An O atom (bonded to 2 In and 1 Ga at 1.82 to 2.13 Å) in amorphous InGaZnO4 of low density (5.24 g/cm³) (defect-free, quenched sample 7) was studied in HSE06 on r2SCAN geometries (remark: such values missed their lab check; a learned potential made the glass), where its electric quadrupole coupling constant C_Q of the O-17 nucleus equals 4.65 MHz.